r2SCAN meta-GGA gives a P–vacancy defect pair (P_Si–V_Si) in quartz (silica) [No. 154] (charge state -3) a Bader partial charge q on one oxygen atom lying 1.0 Å from the defect center of -1.61 e, a Si Bader charge averaged over 2 atoms located 1.8 Å from the center of the defect of 3.23 e, a Bader partial charge q on one oxygen atom lying 2.0 Å from the defect center of -1.60 e, a Bader partial charge q on one oxygen atom lying 2.4 Å from the defect center of -1.60 e, an O QTAIM charge (single atom, 2.9 Å from the defect centre, lower-valued of 2 site types there) of -1.54 e and a partial charge q from Bader analysis of one O atom 2.9 Å away from the defect center, the higher in signed value of 2 types there of -1.45 e.